Relaxed structures from a DFT study of interstitial O in amorphous Ga-Zn oxide (Ga:Zn = 2:1)

They can include metastable forms and reference structures, such as a clean host or a free molecule. Learned potentials proposed many of the starting structures, and made any amorphous part.

A periodic cell (Ga48O96Zn24), relaxed in r2SCAN:
168
Lattice="12.8389 0 0 0 12.8389 0 0 0 12.8389" pbc="T T T"
O 3.209 1.305 0.039
O 1.439 3.913 0.058
Zn 9.302 7.81 0.063
Zn 4.519 8.178 0.214
O 11.231 10.717 0.195
Ga 12.439 3.914 0.3
O 11.8 2.146 0.449
O 5.841 9.669 0.498
O 0.664 12.551 0.49
O 4.78 6.212 0.554
O 5.385 12.475 0.699
Ga 10.039 1.394 0.933
O 7.013 4.636 0.912
Zn 3.473 12.189 0.853
O 9.323 12.494 1.038
Zn 2.625 2.805 1.145
O 7.694 7.672 1.25
Ga 7.26 2.844 1.415
Ga 11.964 6.606 1.446
O 10.776 7.994 1.417
O 3.194 8.887 1.363
Ga 12.757 0.961 1.565
Ga 1.418 8.744 1.565
Ga 11.307 9.751 1.739
O 11.686 4.795 1.771
O 9.01 2.641 1.859
Ga 6.915 9.215 1.916
Ga 7.415 6.049 2.055
O 3.97 3.78 2.197
Ga 4.415 5.616 2.224
O 0.759 7.075 2.225
O 1.242 1.991 2.289
O 0.226 9.97 2.372
O 11.219 0.774 2.532
O 7.44 10.903 2.503
Zn 5.838 12.053 2.564
Zn 10.136 4.037 2.696
Ga 9.05 11.768 2.718
O 9.033 5.644 2.816
O 3.846 11.711 2.817
O 6.352 2.182 2.961
Zn 3.922 9.646 2.979
O 10.289 10.483 3.059
O 5.994 5.875 3.196
O 5.687 8.931 3.349
O 3.356 6.42 3.452
Ga 4.756 2.913 3.638
Ga 1.582 6.096 3.571
O 8.856 0.381 3.899
Ga 1.686 2.519 3.953
O 2.3 9.389 3.977
O 3.378 1.666 4.082
O 1.289 4.354 4.117
O 8.387 8.342 4.134
Ga 0.834 10.511 4.071
Ga 10.527 1.298 4.155
Ga 9.265 6.735 4.262
O 1.342 12.298 4.327
Ga 3.168 12.617 4.276
Ga 7.284 1.254 4.361
O 10.291 3.083 4.366
O 10.933 7.485 4.469
O 6.061 12.715 4.522
Zn 10.328 9.434 4.717
Ga 6.769 8.749 4.829
Zn 5.049 5.987 4.904
O 4.878 4.006 5.087
O 0.99 6.816 5.167
O 12.334 10.12 5.266
Zn 2.487 8.12 5.398
O 11.325 0.481 5.541
O 0.751 2.31 5.505
Zn 8.942 3.621 5.63
O 7.374 2.447 5.704
O 8.815 5.6 5.659
Ga 12.097 6.856 5.698
Zn 0.343 0.411 5.84
Ga 0.574 4.113 5.887
O 6.436 7.274 6.024
O 6.554 10.129 6.023
O 9.525 10.532 6.04
O 3.808 12.043 5.954
Ga 5.677 11.749 6.068
O 3.842 6.939 6.176
O 11.846 5.081 6.259
Zn 10.542 11.963 6.521
Zn 5.731 3.243 6.611
O 1.868 9.277 6.768
Ga 0.097 9.562 6.905
Ga 7.931 6.55 6.952
O 1.767 4.501 7.226
O 11.963 7.961 7.188
Zn 8.221 9.914 7.207
Zn 5.166 7.985 7.345
O 8.928 8.044 7.298
O 1.289 0.021 7.429
Ga 3.222 5.698 7.367
O 9.601 3.367 7.477
Ga 3.122 12.776 7.566
O 3.883 1.547 7.904
O 4.371 4.365 7.875
Ga 10.908 4.567 7.861
O 5.831 12.284 7.856
O 4.764 9.622 8.17
Ga 10.482 7.833 8.268
Zn 2.816 9.673 8.272
O 6.521 2.956 8.38
O 7.556 5.562 8.418
O 12.797 10.554 8.387
O 10.821 12.234 8.372
Zn 2.939 3.083 8.459
Ga 8.325 2.902 8.727
O 12.421 4.028 8.718
O 2.304 6.589 8.684
Zn 5.66 1.208 8.803
O 10.27 6.065 8.828
Zn 5.844 4.786 9.049
O 4.964 6.842 8.963
O 7.648 10.283 9.031
Ga 5.887 10.814 9.02
Ga 0.933 5.324 9.057
O 2.808 11.572 9.085
Ga 0.919 12.107 9.139
O 8.307 1.183 9.435
O 10.379 9.19 9.521
Ga 9.948 0.403 9.618
Ga 11.348 10.831 9.589
Zn 0.03 2.395 9.664
O 11.029 1.861 9.917
O 1.933 3.923 9.94
O 1.178 0.945 10.047
Ga 8.651 5.85 10.014
O 12.754 6.597 9.998
Ga 3.398 7.373 10.07
O 7.867 7.677 10.105
O 2.522 9.046 10.137
O 8.893 3.968 10.18
Ga 8.643 9.37 10.287
Ga 6.14 7.256 10.369
O 5.529 1.017 10.67
Ga 3.338 10.609 10.735
O 5.164 10.922 10.731
O 0.01 11.346 10.672
O 10.095 11.748 10.717
O 6.457 5.458 10.886
Ga 10.153 2.955 11.107
Ga 11.442 5.973 11.134
O 4.798 8.095 11.19
Zn 7.471 1.006 11.393
O 2.551 6.396 11.435
O 11.499 4.139 11.531
O 9.712 6.439 11.52
Zn 0.92 7.582 11.512
Ga 2.555 4.57 11.573
Zn 1.741 0.466 11.788
O 7.663 11.927 11.792
O 4.249 3.764 11.899
O 9.259 1.738 12.103
Ga 4.797 1.843 12.088
O 8.867 9.54 12.089
O 2.574 11.454 12.123
Ga 5.681 4.865 12.446
Ga 6.103 11.233 12.37
Ga 9.416 11.342 12.381
Ga 0.184 10.927 12.455
O 12.544 6.356 12.577
O 0.726 9.124 12.696
O 6.457 2.272 12.753

A periodic cell (Ga48O96Zn24), relaxed in r2SCAN:
168
Lattice="12.8389 0 0 0 12.8389 0 0 0 12.8389" pbc="T T T"
O 3.216 1.358 0.088
O 1.414 3.981 0.117
Zn 9.301 7.79 0.063
Zn 4.497 8.246 0.203
O 11.261 10.739 0.188
Ga 12.415 3.924 0.308
O 0.65 12.578 0.441
O 11.809 2.156 0.466
O 5.909 9.628 0.478
O 4.82 6.34 0.649
O 5.431 12.425 0.706
Zn 3.511 12.238 0.838
O 6.919 4.571 0.894
Ga 10.062 1.392 0.974
O 9.31 12.493 1.033
Zn 2.602 2.86 1.18
O 7.681 7.601 1.22
Ga 7.18 2.77 1.313
O 3.176 8.962 1.347
Ga 11.945 6.603 1.422
O 10.781 8.01 1.404
Ga 1.407 8.744 1.484
Ga 12.771 0.964 1.567
Ga 11.342 9.758 1.723
O 8.932 2.619 1.806
O 11.623 4.802 1.758
Ga 6.941 9.15 1.933
Ga 7.374 5.988 2.049
O 3.938 3.83 2.236
O 0.765 7.073 2.153
O 1.24 1.993 2.308
Ga 4.394 5.659 2.279
O 0.261 9.956 2.363
O 11.217 0.789 2.535
O 7.457 10.853 2.489
Zn 5.844 11.99 2.571
Zn 10.074 4.008 2.684
Ga 9.044 11.746 2.715
O 8.996 5.613 2.8
O 3.839 11.718 2.792
O 6.303 2.155 2.893
Zn 3.904 9.644 2.995
O 10.315 10.488 3.036
O 5.988 5.832 3.237
O 5.67 8.924 3.338
Ga 1.56 6.13 3.545
O 3.331 6.488 3.477
Ga 4.751 2.93 3.645
O 8.842 0.368 3.884
Ga 1.693 2.55 3.964
O 3.373 1.67 4.082
O 1.272 4.387 4.097
O 8.327 8.308 4.054
O 2.355 9.425 4.08
Ga 0.863 10.496 4.069
Ga 10.503 1.292 4.167
Ga 9.213 6.709 4.246
Ga 7.256 1.248 4.321
O 1.347 12.296 4.329
Ga 3.175 12.617 4.256
O 10.174 3.06 4.36
O 10.876 7.466 4.464
O 6.065 12.681 4.49
Zn 10.347 9.402 4.668
Ga 6.749 8.742 4.825
Zn 5.067 5.938 4.97
O 4.822 3.984 5.123
O 0.92 6.892 5.089
O 12.344 10.091 5.235
Zn 2.485 8.074 5.438
O 11.339 0.479 5.535
O 0.72 2.354 5.493
Zn 8.806 3.59 5.639
O 8.758 5.579 5.646
O 7.249 2.408 5.689
Ga 12.057 6.862 5.693
Zn 0.363 0.44 5.822
Ga 0.536 4.155 5.864
O 9.495 10.506 5.939
O 3.829 12.013 5.929
O 6.432 7.272 6.029
O 6.565 10.121 6.023
Ga 5.7 11.745 6.057
O 11.769 5.082 6.222
O 3.839 6.883 6.226
Zn 10.528 11.928 6.433
Zn 5.421 3.014 6.684
O 1.841 9.192 6.844
Ga 0.091 9.566 6.891
Ga 7.924 6.543 6.957
O 1.6 4.77 7.191
O 11.947 7.976 7.184
Zn 8.258 9.916 7.19
Zn 5.149 7.967 7.347
O 8.936 8.031 7.299
O 1.341 0.145 7.417
Ga 3.211 5.649 7.441
Ga 3.172 0.04 7.481
O 9.551 3.353 7.473
O 4.057 1.616 7.609
Ga 10.887 4.54 7.834
O 5.922 12.279 7.856
O 4.295 4.299 8.009
O 4.809 9.63 8.162
Zn 2.877 9.739 8.232
O 12.706 10.764 8.217
Ga 10.483 7.815 8.276
O 10.481 12.12 8.312
O 6.509 2.967 8.387
O 7.578 5.559 8.437
Ga 8.287 2.937 8.748
O 12.392 3.988 8.707
Zn 5.78 1.166 8.807
O 10.281 6.044 8.839
O 2.366 6.58 8.786
Zn 5.851 4.817 9.015
Ga 0.958 5.271 9.001
O 5.007 6.854 8.969
O 7.697 10.272 9.028
Ga 5.943 10.8 9.006
O 2.855 11.646 9.019
Zn 3.386 2.826 9.086
Ga 0.97 12.146 9.093
O 8.157 1.2 9.539
O 10.422 9.189 9.522
Ga 11.322 10.877 9.522
Ga 9.816 0.374 9.591
Zn 12.825 2.351 9.586
O 10.947 1.82 9.803
O 1.167 0.966 10.044
O 1.975 3.938 9.997
Ga 8.656 5.845 10.032
O 12.778 6.552 9.967
Ga 3.41 7.434 10.096
O 7.905 7.683 10.11
O 2.58 9.135 10.108
O 4.56 1.659 10.246
O 8.893 3.958 10.206
Ga 8.689 9.363 10.287
Ga 6.168 7.295 10.355
O 0.039 11.308 10.582
Ga 3.374 10.704 10.691
O 5.204 11.061 10.704
O 10.151 11.796 10.749
O 6.465 5.503 10.9
Ga 10.196 2.938 11.061
Ga 11.448 5.942 11.086
O 4.833 8.15 11.181
Zn 7.65 0.985 11.544
O 11.534 4.108 11.497
O 9.726 6.416 11.523
O 2.569 6.513 11.531
Zn 0.878 7.585 11.476
Ga 2.478 4.69 11.621
Zn 1.778 0.531 11.786
O 7.684 11.918 11.756
Ga 4.668 2.05 11.994
O 4.189 3.93 12.042
O 9.354 1.738 12.117
O 8.896 9.543 12.091
O 2.604 11.525 12.089
Ga 0.192 10.961 12.387
Ga 6.147 11.195 12.387
Ga 9.469 11.331 12.39
Ga 5.631 5.037 12.459
O 12.514 6.356 12.548
O 6.424 2.13 12.58
O 0.715 9.15 12.633

A periodic cell (Ga48O97Zn24), relaxed in r2SCAN:
169
Lattice="12.8389 0 0 0 12.8389 0 0 0 12.8389" pbc="T T T"
O 1.366 4.037 0.147
Zn 9.302 7.804 0.054
O 3.192 1.242 0.227
Zn 4.455 8.25 0.222
O 11.248 10.779 0.174
Ga 12.407 3.901 0.345
O 11.844 2.127 0.443
O 5.841 9.689 0.514
O 5.279 12.453 0.525
O 0.73 12.56 0.502
O 4.916 6.419 0.758
O 6.884 4.576 0.933
Zn 3.28 12.06 0.922
Ga 10.104 1.393 0.952
Zn 2.764 2.978 1.04
O 9.327 12.513 1.014
O 7.688 7.643 1.226
O 3.142 9.105 1.303
Ga 7.254 2.81 1.372
Ga 11.939 6.643 1.39
O 10.764 8.044 1.401
Ga 1.381 8.79 1.465
Ga 0 0.995 1.585
O 11.614 4.846 1.745
Ga 11.324 9.794 1.712
O 9.014 2.648 1.796
Ga 6.931 9.183 1.914
Ga 7.337 6.024 2.039
O 0.749 7.125 2.129
O 1.307 2.074 2.235
O 3.918 3.898 2.372
Ga 4.399 5.719 2.36
O 0.237 9.989 2.369
O 7.424 10.923 2.404
O 11.264 0.801 2.53
Zn 5.806 12.007 2.499
Zn 10.089 4.048 2.7
Ga 9.033 11.776 2.689
O 8.962 5.623 2.797
O 3.86 11.719 2.788
O 6.339 2.17 2.929
Zn 3.902 9.586 3.01
O 10.272 10.491 3.025
O 6.007 5.87 3.305
O 5.684 8.933 3.33
O 3.29 6.635 3.444
Ga 1.545 6.169 3.505
Ga 4.79 2.945 3.692
O 8.861 0.382 3.873
Ga 1.749 2.604 3.889
O 3.41 1.684 4.098
O 1.3 4.43 4.07
O 8.34 8.312 4.074
O 2.348 9.443 4.076
Ga 0.861 10.519 4.073
Ga 10.531 1.306 4.15
Ga 7.269 1.229 4.349
Ga 9.203 6.697 4.251
O 1.37 12.318 4.303
Ga 3.194 12.644 4.259
O 10.187 3.071 4.361
O 6.072 12.661 4.449
O 10.864 7.466 4.457
Zn 10.312 9.397 4.655
Ga 6.743 8.693 4.823
Zn 5.194 5.887 5.07
O 0.913 6.91 5.063
O 4.88 3.96 5.2
O 12.341 10.155 5.256
O 0.781 2.376 5.432
Zn 2.525 8.035 5.395
O 11.37 0.503 5.523
Zn 8.814 3.569 5.641
O 7.274 2.36 5.742
O 8.754 5.563 5.654
Ga 12.059 6.86 5.671
Zn 0.4 0.488 5.803
Ga 0.575 4.17 5.83
O 3.851 12.058 5.934
O 6.581 10.089 5.99
O 9.531 10.508 5.969
Ga 5.712 11.706 6.004
O 6.456 7.247 6.062
O 11.795 5.077 6.197
O 3.866 6.833 6.219
Zn 10.604 11.915 6.408
Zn 5.423 3.002 6.775
O 1.864 9.157 6.792
Ga 0.119 9.555 6.878
Ga 7.947 6.511 6.997
O 1.617 4.757 7.186
O 11.957 7.975 7.157
Zn 8.261 9.894 7.167
O 8.941 8.015 7.311
O 1.357 0.138 7.41
Zn 5.141 7.927 7.365
Ga 3.196 0.032 7.519
O 9.584 3.357 7.464
Ga 3.231 5.62 7.452
O 4.123 1.56 7.831
Ga 10.921 4.544 7.811
O 6.013 12.203 7.782
O 4.301 4.274 8.061
O 4.777 9.618 8.095
Zn 2.84 9.712 8.216
Ga 10.511 7.818 8.263
O 12.817 10.646 8.306
O 10.697 12.182 8.29
O 6.535 2.932 8.44
O 7.569 5.515 8.469
Zn 6.026 1.062 8.718
Ga 8.328 2.968 8.744
O 12.404 4.017 8.718
O 10.279 6.045 8.797
O 2.38 6.582 8.772
Ga 5.946 10.736 8.946
Ga 0.957 5.307 8.993
O 5.012 6.845 8.996
O 7.704 10.228 9.007
O 2.863 11.623 9.012
Zn 5.84 4.756 9.123
Ga 0.985 12.164 9.099
Zn 3.357 2.838 9.173
O 8.263 1.2 9.473
O 10.434 9.183 9.514
Ga 11.358 10.864 9.516
Ga 9.934 0.398 9.555
Zn 0.082 2.41 9.623
O 11.051 1.837 9.833
O 12.762 6.598 9.93
O 1.284 1.008 10.03
O 1.937 3.981 10.03
Ga 8.706 5.85 10.013
Ga 3.419 7.429 10.097
O 7.889 7.648 10.134
O 2.564 9.117 10.091
O 8.929 3.964 10.214
Ga 8.694 9.333 10.271
Ga 6.157 7.237 10.417
O 5.204 0.795 10.495
O 0.004 11.441 10.602
O 4.542 2.176 10.671
Ga 3.383 10.674 10.661
O 5.226 10.92 10.656
O 10.1 11.761 10.682
O 6.36 5.445 10.965
Ga 10.247 2.951 11.06
Ga 11.478 5.972 11.095
O 4.829 8.138 11.208
Zn 0.87 7.679 11.417
Zn 7.696 1.01 11.472
O 11.548 4.146 11.531
O 9.746 6.439 11.508
O 2.531 6.589 11.537
Ga 2.429 4.765 11.664
Zn 1.821 0.562 11.792
O 7.669 11.941 11.774
O 2.594 11.517 12.028
O 9.403 1.73 12.086
O 8.875 9.552 12.076
O 3.99 4.03 12.332
Ga 6.14 11.153 12.308
Ga 4.903 1.288 12.386
Ga 0.182 11.012 12.386
Ga 9.455 11.348 12.358
Ga 5.515 4.989 12.534
O 12.517 6.477 12.52
O 0.698 9.215 12.616
O 6.534 2.057 12.71

A periodic cell (Ga48O97Zn24), relaxed in HSE06:
169
Lattice="12.8389 0 0 0 12.8389 0 0 0 12.8389" pbc="T T T"
O 1.354 4.028 0.136
Zn 9.307 7.813 0.055
O 3.187 1.239 0.219
Zn 4.463 8.244 0.226
O 11.238 10.752 0.182
Ga 12.4 3.9 0.347
O 11.832 2.131 0.446
O 5.843 9.696 0.509
O 5.284 12.458 0.516
O 0.695 12.553 0.477
O 4.912 6.409 0.76
O 6.879 4.581 0.941
Zn 3.301 12.071 0.915
Ga 10.095 1.397 0.952
Zn 2.754 2.976 1.036
O 9.344 12.51 1.01
O 7.692 7.651 1.237
O 3.138 9.076 1.315
Ga 7.247 2.82 1.385
Ga 11.947 6.638 1.394
O 10.777 8.037 1.401
Ga 1.378 8.78 1.451
Ga 12.828 0.991 1.57
O 11.613 4.846 1.744
Ga 11.331 9.783 1.723
O 9.006 2.649 1.794
Ga 6.928 9.191 1.908
Ga 7.334 6.032 2.041
O 0.754 7.119 2.131
O 1.298 2.058 2.234
O 3.921 3.889 2.37
Ga 4.401 5.706 2.356
O 0.249 9.973 2.37
O 7.435 10.927 2.387
O 11.263 0.808 2.524
Zn 5.813 12.004 2.504
Zn 10.079 4.053 2.699
Ga 9.042 11.775 2.68
O 8.953 5.629 2.805
O 3.867 11.723 2.788
O 6.34 2.173 2.938
Zn 3.896 9.58 3.01
O 10.274 10.489 3.022
O 6.003 5.88 3.298
O 5.693 8.95 3.328
O 3.294 6.606 3.447
Ga 1.55 6.163 3.506
Ga 4.785 2.938 3.69
O 8.864 0.379 3.864
Ga 1.742 2.601 3.881
Ga 10.533 1.303 4.143
O 3.403 1.681 4.089
O 1.299 4.425 4.065
O 8.341 8.311 4.088
O 2.374 9.458 4.118
Ga 0.876 10.507 4.071
Ga 7.278 1.229 4.347
Ga 9.203 6.704 4.255
O 1.38 12.304 4.307
Ga 3.196 12.64 4.258
O 10.185 3.064 4.353
O 10.86 7.464 4.472
O 6.087 12.661 4.452
Zn 10.33 9.412 4.666
Ga 6.745 8.695 4.82
Zn 5.173 5.889 5.059
O 0.909 6.898 5.058
O 4.891 3.954 5.189
O 12.361 10.122 5.24
O 0.786 2.383 5.426
Zn 2.501 8.032 5.423
O 11.371 0.5 5.512
Zn 8.828 3.571 5.646
O 7.289 2.355 5.735
O 8.752 5.57 5.654
Ga 12.061 6.861 5.674
Zn 0.405 0.493 5.795
Ga 0.588 4.174 5.828
O 3.863 12.075 5.933
O 6.587 10.097 5.976
O 9.555 10.511 5.992
Ga 5.719 11.709 6.003
O 6.452 7.251 6.055
O 11.811 5.079 6.202
O 3.86 6.829 6.229
Zn 10.57 11.958 6.437
Zn 5.432 3.005 6.766
O 1.84 9.133 6.833
Ga 0.108 9.56 6.879
Ga 7.942 6.517 6.987
O 1.623 4.757 7.187
O 11.947 7.981 7.153
Zn 8.256 9.898 7.159
O 8.926 8.018 7.321
O 1.367 0.151 7.407
Zn 5.142 7.918 7.368
Ga 3.196 0.041 7.514
O 9.592 3.371 7.474
Ga 3.233 5.619 7.463
O 4.137 1.554 7.831
Ga 10.934 4.551 7.811
O 6.031 12.199 7.777
O 4.313 4.278 8.056
O 4.789 9.625 8.072
Zn 2.859 9.721 8.211
Ga 10.502 7.83 8.251
O 12.77 10.703 8.258
O 10.64 12.197 8.314
O 6.551 2.94 8.425
O 7.572 5.537 8.467
Zn 6.046 1.063 8.705
Ga 8.337 2.976 8.748
O 12.411 4.015 8.718
O 10.284 6.056 8.777
O 2.385 6.568 8.785
Ga 5.946 10.735 8.94
Ga 0.968 5.293 9.002
O 5.009 6.85 8.999
O 7.696 10.218 9.01
O 2.858 11.627 9.005
Zn 5.855 4.754 9.118
Ga 0.98 12.158 9.085
Zn 3.384 2.847 9.166
O 8.256 1.218 9.486
O 10.423 9.196 9.501
Ga 11.339 10.879 9.51
Ga 9.917 0.414 9.589
Zn 0.056 2.392 9.614
O 11.024 1.857 9.843
O 12.767 6.577 9.937
O 1.24 0.981 10.034
O 1.956 3.977 10.03
Ga 8.727 5.866 9.992
Ga 3.422 7.426 10.102
O 7.88 7.638 10.15
O 2.587 9.118 10.083
O 8.925 3.983 10.212
Ga 8.686 9.317 10.263
Ga 6.151 7.217 10.423
O 5.249 0.834 10.499
O 5.224 10.915 10.647
O 0.012 11.386 10.583
O 4.55 2.144 10.669
Ga 3.382 10.679 10.655
O 10.126 11.79 10.711
O 6.329 5.432 10.968
Ga 10.227 2.969 11.07
Ga 11.485 5.971 11.105
O 4.832 8.123 11.212
Zn 0.873 7.665 11.418
Zn 7.681 1.018 11.489
O 11.528 4.153 11.547
O 9.76 6.458 11.488
O 2.533 6.579 11.533
Ga 2.43 4.758 11.665
Zn 1.809 0.536 11.789
O 7.668 11.944 11.784
O 2.611 11.516 12.028
O 9.389 1.747 12.092
O 8.877 9.554 12.06
O 3.981 4.027 12.348
Ga 6.135 11.157 12.298
Ga 4.898 1.295 12.396
Ga 0.152 10.997 12.375
Ga 9.451 11.343 12.359
Ga 5.506 4.981 12.542
O 12.52 6.474 12.527
O 0.702 9.213 12.611
O 6.519 2.063 12.734

A periodic cell (Ga48O96Zn24), relaxed in HSE06:
168
Lattice="12.8389 0 0 0 12.8389 0 0 0 12.8389" pbc="T T T"
O 3.215 1.357 0.077
O 1.404 3.975 0.11
Zn 9.306 7.795 0.062
Zn 4.505 8.239 0.211
O 11.255 10.713 0.194
Ga 12.411 3.916 0.313
O 0.622 12.566 0.422
O 11.805 2.153 0.472
O 5.92 9.62 0.473
O 4.814 6.329 0.654
O 5.441 12.406 0.703
Zn 3.528 12.246 0.833
O 6.91 4.573 0.9
Ga 10.06 1.393 0.974
O 9.33 12.489 1.028
Zn 2.596 2.855 1.172
O 7.691 7.604 1.232
Ga 7.174 2.777 1.321
Ga 11.956 6.598 1.42
O 10.796 8.003 1.401
O 3.172 8.946 1.356
Ga 1.405 8.738 1.47
Ga 12.767 0.957 1.557
Ga 11.351 9.748 1.732
O 8.928 2.62 1.798
O 11.622 4.803 1.751
Ga 6.944 9.152 1.933
Ga 7.371 5.991 2.051
O 3.938 3.82 2.235
O 0.77 7.07 2.153
O 1.237 1.98 2.305
Ga 4.396 5.645 2.279
O 0.272 9.941 2.367
O 11.22 0.795 2.533
O 7.472 10.853 2.472
Zn 5.85 11.978 2.572
Zn 10.065 4.012 2.683
Ga 9.054 11.744 2.705
O 8.984 5.614 2.812
O 3.845 11.721 2.795
O 6.305 2.155 2.897
Zn 3.898 9.64 2.997
O 10.318 10.484 3.03
O 5.983 5.842 3.23
O 5.679 8.943 3.338
Ga 1.562 6.128 3.545
O 3.33 6.463 3.476
Ga 4.749 2.922 3.641
O 8.845 0.366 3.872
Ga 1.69 2.551 3.954
O 3.367 1.67 4.075
O 1.27 4.386 4.091
O 8.323 8.305 4.065
O 2.376 9.44 4.12
Ga 0.877 10.489 4.069
Ga 10.504 1.288 4.162
Ga 7.263 1.245 4.318
Ga 9.21 6.714 4.251
O 1.356 12.287 4.331
Ga 3.178 12.616 4.255
O 10.17 3.051 4.352
O 10.868 7.466 4.479
O 6.08 12.679 4.494
Zn 10.361 9.416 4.675
Ga 6.748 8.745 4.826
Zn 5.048 5.937 4.961
O 4.832 3.976 5.111
O 0.913 6.886 5.082
O 12.364 10.074 5.227
O 11.339 0.481 5.531
O 0.727 2.363 5.485
Zn 2.459 8.076 5.469
Zn 8.816 3.591 5.644
O 8.754 5.586 5.648
O 7.261 2.404 5.678
Ga 12.058 6.866 5.695
Zn 0.368 0.45 5.813
Ga 0.549 4.162 5.861
O 3.839 12.031 5.928
O 6.428 7.278 6.025
O 6.577 10.133 6.011
O 9.527 10.509 5.965
Ga 5.705 11.749 6.059
O 11.784 5.086 6.224
O 3.83 6.879 6.233
Zn 10.512 11.963 6.465
Zn 5.431 3.015 6.674
O 1.815 9.179 6.883
Ga 0.076 9.579 6.897
Ga 7.918 6.55 6.95
O 1.605 4.773 7.191
O 11.936 7.987 7.178
Zn 8.257 9.924 7.184
Zn 5.146 7.958 7.349
O 8.92 8.034 7.31
O 1.347 0.152 7.413
Ga 3.172 0.046 7.477
O 9.556 3.366 7.482
Ga 3.214 5.649 7.452
O 4.066 1.612 7.613
Ga 10.898 4.546 7.831
O 5.933 12.278 7.855
O 4.306 4.306 8.004
O 4.814 9.64 8.136
Zn 2.889 9.744 8.233
O 12.66 10.817 8.18
Ga 10.475 7.827 8.264
O 10.418 12.125 8.338
O 6.526 2.971 8.371
O 7.576 5.58 8.438
O 12.395 3.989 8.706
Zn 5.787 1.174 8.801
Ga 8.295 2.942 8.754
O 10.283 6.054 8.815
O 2.371 6.57 8.797
Zn 5.863 4.811 9.016
Ga 0.965 5.264 9.005
O 5.002 6.86 8.971
O 7.687 10.257 9.032
Ga 5.941 10.797 8.997
O 2.848 11.651 9.014
Zn 3.408 2.839 9.082
Ga 0.963 12.143 9.081
O 10.411 9.2 9.509
Ga 11.302 10.89 9.519
Ga 9.801 0.387 9.622
O 8.151 1.218 9.56
Zn 12.801 2.341 9.581
O 10.921 1.84 9.805
O 1.125 0.943 10.048
O 1.985 3.939 9.998
Ga 8.68 5.859 10.008
O 12.779 6.536 9.97
Ga 3.415 7.431 10.101
O 7.896 7.671 10.128
O 2.605 9.137 10.105
O 4.578 1.68 10.248
O 8.89 3.975 10.204
Ga 8.68 9.345 10.278
Ga 6.162 7.271 10.36
O 0.042 11.261 10.561
Ga 3.377 10.712 10.685
O 5.207 11.051 10.697
O 10.183 11.828 10.778
O 6.432 5.485 10.902
Ga 10.179 2.954 11.067
Ga 11.459 5.939 11.097
O 4.837 8.128 11.188
O 11.521 4.111 11.513
O 9.742 6.43 11.503
O 2.567 6.506 11.527
Zn 0.88 7.578 11.471
Zn 7.647 0.986 11.569
Ga 2.472 4.688 11.622
Zn 1.773 0.51 11.782
O 7.688 11.917 11.764
Ga 4.664 2.057 11.994
O 9.351 1.752 12.123
O 4.177 3.928 12.058
O 8.902 9.543 12.074
O 2.622 11.531 12.085
Ga 0.164 10.949 12.373
Ga 6.152 11.184 12.381
Ga 9.47 11.325 12.388
Ga 5.621 5.032 12.466
O 6.411 2.125 12.601
O 12.521 6.356 12.55
O 0.719 9.151 12.628
